Computed values

r2SCAN+rVV10//rev-vdW-DF2 run on cyclo[C(C(C)(CH2))CHCHCCHCH](ads) + O(ads) → cyclo[C(C(C)(CH))CHCHCCHCH](ads) + OH(ads) on Ru(10-11) (remark: the same calculation in rev-vdW-DF2 missed its lab check) finished: activation barrier from reactants adsorbed at infinite separation = 1.76 eV
r2SCAN+rVV10//rev-vdW-DF2 run on the reaction Mo(CH3)Br3* + H* → MoBr3* + CH4* on Mo(110) (remark: the same calculation in rev-vdW-DF2 missed its lab check; the path may rise further; only an estimate, as no saddle converged; a reactant or product has no intact minimum) finished: activation barrier from reactants adsorbed at infinite separation = 1.14 eV